DFT results

r²SCAN with the gap of G0W0@r²SCAN, with independent particles gives CsGeTaS5 in P-1 (gap: G0W0, wavelength: 532, pitch: 239, height: 266) a film's refractive index n at 532 nm of 2.95 and a film's extinction coefficient k at 532 nm of 0.11.